At the PBEsol level, cubic RuCu2Al in F-43m, No. 216 (lattice parameters set to NiCu2Al values) shows an e-ph coupling constant of 0.149 and an electron MFP at 300 K of 18.61 nm.
At the r²SCAN level, B2 CoGa in Pm-3m shows an e-ph coupling constant of 0.114 and an electron MFP at 300 K of 36.33 nm.
According to PBEsol, NaTl-type LiAl (uniaxially strained by +1% along [110]) has an e-ph coupling constant of 0.270 and an electron MFP at 300 K of 12.29 nm.
At the PBEsol level, B2 RuGa shows an e-ph coupling constant of 0.569 and an electron MFP at 300 K of 5.577 nm.
At the r²SCAN level, rocksalt HfN (at 4.5 GPa) shows an e-ph coupling constant of 0.923 and an electron MFP at 300 K of 4.654 nm.
According to PBEsol, Cu has an e-ph coupling constant of 0.118 and an electron MFP at 300 K of 40.48 nm. Experiment gives Cu (Fm-3m) an electron–phonon coupling constant of 0.08 (femtosecond pump-probe reflectivity).
At the PBEsol level, bcc Na (+6.75% [110]/[001] shear strain) shows an e-ph coupling constant of 0.191 and an electron MFP at 300 K of 37.47 nm. Experiment gives unstrained Na (Im-3m) an electron–phonon coupling constant of 0.16 (recommended thermodynamic lambda).
At the r²SCAN level, fluorite-type PtIn2 shows an e-ph coupling constant of 0.330 and an electron MFP at 300 K of 17.69 nm.
At the PBEsol level, CrB-type NiB shows an e-ph coupling constant of 0.224 and an electron MFP at 300 K of 11.65 nm.
At the PBEsol level, rhombohedral Sb ((10-10) plane strained biaxially by +2%) (remark: doubtful) shows an e-ph coupling constant of 0.185 and an electron MFP at 300 K of 25.68 nm.
At the PBEsol level, δ-AuSn ((11-20) plane strained biaxially by +1%) shows an e-ph coupling constant of 0.489 and an electron MFP at 300 K of 10.46 nm.
At the PBEsol level, cubic K in Fm-3m, No. 225 shows an e-ph coupling constant of 0.112 and an electron MFP at 300 K of 42.50 nm. Experiment gives K (Im-3m) an electron–phonon coupling constant of 0.13 (empirical, from tunnelling, Tc and specific heat).